DFT results

SnAg2BaSeS3 in P1, triclinic by r²SCAN+rVV10 -> compression modulus 41 GPa
CaZn4Ga3 in P4/mmm by r2SCAN (remark: metallic, and in good metals electrons carry most of the heat) -> K/G 2.32, P-wave velocity V_P 4.28 km s⁻¹, shear sound velocity 2.24 km s⁻¹, Debye-averaged speed of sound 2.51 km s⁻¹, characteristic Debye temperature Θ 284 K, κ_min 0.71 W/(m K)
Rh2CuAl8 in C2/m by r2SCAN -> DOS at E_F 0.26 per eV per atom
AuPt5Fe4 in P4/mmm, tetragonal by r2SCAN -> heat of formation -0.28 eV/atom